Task: estimate the r2SCAN meta-GGA result for the zirconium nickel germanide Zr<sub>3</sub>Ni<sub>4</sub>Ge<sub>4</sub> (Immm).
Answer: density of states within about 0.4 eV of the Fermi energy 0.404 states/eV per atom

Q: What does r2SCAN meta-GGA give for Sn2Pb9Si5 (R3m) (remark: doubtful)?
A: The density of states within about 0.4 eV of the Fermi energy is 0.452 states/eV per atom.

Q: What does DFT (PBEsol) give for Fe7Pt2Pd5 (P4/mmm) (on the lattice of Fe7Pt2Ni5)?
A: The density of states within about 0.4 eV of the Fermi energy is 0.765 states/eV per atom, the spin polarization near E<sub>F</sub> is -20.03 % and the highest spin magnetic moment among all atomic sites is 2.664 μ_B.

Q: What does r2SCAN meta-GGA give for WCrNi<sub>6</sub> intermetallic (Pmm2)?
A: The density of states within about 0.4 eV of the Fermi energy is 0.875 states/eV per atom and the highest spin magnetic moment among all atomic sites is 2.625 μ_B.

Q: What does DFT (PBEsol) give for the ruthenium palladium iridium silicide RuPd<sub>3</sub>Ir<sub>2</sub>Si<sub>3</sub> (Ima2)?
A: The density of states within about 0.4 eV of the Fermi energy is 0.690 states/eV per atom and the energy per atom referenced to the Amm2 atomic arrangement is 1.777 meV atom⁻¹.

Task: estimate the r2SCAN meta-GGA result for Nb3MoCu2Al6 (P3m1) (+1.5% shear strain between [11-20] and [0001]).
Answer: density of states within about 0.4 eV of the Fermi energy 0.309 states/eV per atom, E<sub>strain</sub> 1.222 meV atom⁻¹ and σ<sub>shear</sub> 1.754 GPa

Task: estimate the GFN1-xTB (tight binding) result for GeW4Se10 (P-3m1) (on the lattice of HfW4Se10).
Answer: density of states within about 0.4 eV of the Fermi energy 0.375 states/eV per atom

Task: estimate the MS2 result for the iron rhodium germanide Fe<sub>2</sub>Rh<sub>3</sub>Ge (P-3m1) (using the Fe<sub>2</sub>Co<sub>3</sub>Ge cell parameters).
Answer: density of states within about 0.4 eV of the Fermi energy 0.698 states/eV per atom, spin polarization near E<sub>F</sub> -55.73 % and highest spin magnetic moment among all atomic sites 2.934 μ_B

Task: estimate the DFT (PBEsol) result for Nb<sub>2</sub>VPt intermetallic (P4<sub>2</sub>/mmc) (antiferromagnetic order between adjacent (100) planes).
Answer: density of states within about 0.4 eV of the Fermi energy 1.169 states/eV per atom, spin polarization near E<sub>F</sub> 2.25 %, highest spin magnetic moment among all atomic sites 0.128 μ_B and ΔE with respect to the FM-initialized state -4.44 meV per V atom

Task: estimate the r2SCAN meta-GGA result for Ti<sub>3</sub>RuCoCu intermetallic (I4/mmm) (I4/mmm configuration, 100% heteroatomic pairs).
Answer: density of states within about 0.4 eV of the Fermi energy 0.750 states/eV per atom, spin polarization near E<sub>F</sub> 20.02 % and highest spin magnetic moment among all atomic sites 1.294 μ_B

Q: What does DFT (PBEsol) give for Au<sub>7</sub>Pd<sub>2</sub>In<sub>2</sub> intermetallic (C2/m)?
A: The density of states within about 0.4 eV of the Fermi energy is 0.385 states/eV per atom.

Task: estimate the rev-vdW-DF2 result for C<sub>8</sub>H<sub>6</sub>P<sub>2</sub>O<sub>2</sub>Te<sub>4</sub> (P-1) (at 1.5 GPa).
Answer: density of states within about 0.4 eV of the Fermi energy 0.108 states/eV per atom

Q: What does r2SCAN meta-GGA give for Sc<sub>4</sub>Co<sub>2</sub>Sn<sub>5</sub> intermetallic (C2/m)?
A: The density of states within about 0.4 eV of the Fermi energy is 0.575 states/eV per atom.

Q: What does DFT-LDA give for C12H8N2Te4 (P-1)?
A: The density of states within about 0.4 eV of the Fermi energy is 0.098 states/eV per atom.

Q: What does rVV10 give for the aluminum gallium tin sulfide AlGa<sub>3</sub>Sn<sub>4</sub>S<sub>4</sub> (Pm) (at 3 GPa) (remark: doubtful: the cells may differ in a second way, such as a distortion that only some of them made, so their differences needn't come from the stated change)?
A: The density of states within about 0.4 eV of the Fermi energy is 0.294 states/eV per atom.

Task: estimate the HISS result for the lanthanum zinc silicide La<sub>2</sub>Zn<sub>3</sub>Si (Fmmm).
Answer: density of states within about 0.4 eV of the Fermi energy 0.556 states/eV per atom

Task: estimate the BLYP result for TiNbMoCu (Pmmm) (+1.5% biaxial strain in the (001) plane).
Answer: density of states within about 0.4 eV of the Fermi energy 0.898 states/eV per atom

As measured, unstrained Mn3Pt (phase not stated) has an ordered moment of 3 μB (for Mn, triangular structure, neutron diffraction).
Q: What does r2SCAN meta-GGA give for Mn<sub>3</sub>Pt intermetallic (P-4m2) (uniaxial ε_[100] = +1.6%, ε<sub>⊥</sub> = 0)?
A: The density of states within about 0.4 eV of the Fermi energy is 0.611 states/eV per atom and the highest spin magnetic moment among all atomic sites is 3.540 μ_B.

Q: What does DFT (PBEsol) give for IrPtCo6Si4 (Pm) (+1% biaxial strain in the (001) plane)?
A: The density of states within about 0.4 eV of the Fermi energy is 0.849 states/eV per atom, the spin polarization near E<sub>F</sub> is -15.43 %, the highest spin magnetic moment among all atomic sites is 0.711 μ_B, the E<sub>strain</sub> is 2.287 meV atom⁻¹ and the average in-plane normal stress (+ tensile, − compressive) is 3.136 GPa.

Task: estimate the HSE12s result for La3Rh2ZnGa2 (Cm).
Answer: density of states within about 0.4 eV of the Fermi energy 0.615 states/eV per atom

Task: estimate the r2SCAN+D3(BJ) result for C<sub>14</sub>H<sub>8</sub>CuP<sub>6</sub>O<sub>2</sub> (P-1) (at 3 GPa).
Answer: density of states within about 0.4 eV of the Fermi energy 0.090 states/eV per atom

Q: What does r2SCAN meta-GGA give for Sc4NiPt3Cu4Sn4 (P-43m) (+3% biaxial strain in the (001) plane)?
A: The density of states within about 0.4 eV of the Fermi energy is 0.322 states/eV per atom and the average in-plane normal stress (+ tensile, − compressive) is 1.775 GPa.

Q: What does DFT (PBEsol) give for TaFe intermetallic (Pm-3m) (up-up-down-down spin configuration)?
A: The density of states within about 0.4 eV of the Fermi energy is 1.035 states/eV per atom and the highest spin magnetic moment among all atomic sites is 1.011 μ_B.

Q: What does DFT (PBEsol) give for Mn<sub>2</sub>ZnGa intermetallic (I4/mmm)?
A: The density of states within about 0.4 eV of the Fermi energy is 0.859 states/eV per atom, the Voigt–Reuss–Hill shear modulus is 41.73 GPa, the polycrystalline Young's modulus (Hill) is 113.6 GPa, the ω<sub>max</sub>(Γ) of the simulation cell is 282.9 1/cm, the highest spin magnetic moment among all atomic sites is 2.250 μ_B and the Poisson's ratio (Hill) is 0.361.

Task: estimate the N12 result for Ba4Co4SiGe3 (I4mm) (-1% biaxial strain in the (001) plane).
Answer: density of states within about 0.4 eV of the Fermi energy 0.758 states/eV per atom, E<sub>strain</sub> 1.576 meV atom⁻¹ and average in-plane normal stress (+ tensile, − compressive) -0.911 GPa

Q: What does HSE06 hybrid DFT give for Pd<sub>7</sub>AgCuSn<sub>3</sub> intermetallic (Imm2)?
A: The density of states within about 0.4 eV of the Fermi energy is 0.293 states/eV per atom.

Task: estimate the r2SCAN+D3(BJ)-ATM result for Pd<sub>8</sub>Sn<sub>3</sub> intermetallic (C2/m) (+3% strain applied along the [100] axis) (remark: doubtful: the average over energy may be far from the value at the Fermi level itself, and can even change the other way).
Answer: density of states within about 0.4 eV of the Fermi energy 0.411 states/eV per atom

Task: estimate the DFT-LDA result for CrPt<sub>4</sub> intermetallic (P-1) (under biaxial strain of -2.4% in the (100) plane).
Answer: density of states within about 0.4 eV of the Fermi energy 1.174 states/eV per atom and highest spin magnetic moment among all atomic sites 2.024 μ_B

Q: What does DFT (PBEsol) give for the tungsten chromium platinum carbide WCr<sub>2</sub>PtC (P4/mmm) (using the WCr<sub>2</sub>PtN cell parameters)?
A: The density of states within about 0.4 eV of the Fermi energy is 0.908 states/eV per atom, the Voigt–Reuss–Hill shear modulus is 170.9 GPa, the polycrystalline Young's modulus (Hill) is 429.8 GPa, the highest spin magnetic moment among all atomic sites is 0.634 μ_B, the Poisson's ratio (Hill) is 0.257 and the longitudinal acoustic velocity (polycrystalline average) is 6.156 km s⁻¹.

Q: What does DFT-LDA give for CrTi5ZrN7 (R3m)?
A: The density of states within about 0.4 eV of the Fermi energy is 0.415 states/eV per atom, the spin polarization near E<sub>F</sub> is 4.13 % and the highest spin magnetic moment among all atomic sites is 2.051 μ_B.

Task: estimate the DFT-LDA result for the nickel cobalt silicide NiCo<sub>3</sub>Si<sub>8</sub> (Cmmm).
Answer: density of states within about 0.4 eV of the Fermi energy 0.285 states/eV per atom

Task: estimate the DFT (PBEsol) result for SrCoGaO6 (P312) (remark: doubtful: two programs disagree under PBEsol).
Answer: density of states within about 0.4 eV of the Fermi energy 0.587 states/eV per atom and spin polarization near E<sub>F</sub> -86.68 %